Calculated properties

crystal & functional & remark & glass-limit thermal conductivity at 300 K from Cahill's formula [W m-1 K-1] & high-temperature k$_{min}$ from the Cahill model [W m-1 K-1] & longitudinal speed of sound [km s⁻¹] & S-wave velocity [km s⁻¹] \\
\hline
amorphous SiC$_{2.333}$ (ρ = 2.770 g/cm³) & r2SCAN+rVV10 & a learned potential made the glass & 1.7 & 2.8 & 10.7 & 6.26 \\
amorphous La–Zr–O (26.8 at.% La, 11 at.% Zr and 62.2 at.% O) & r2SCAN+rVV10 & a learned potential made the glass & 0.78 & 0.85 & 4.78 & 2.40 \\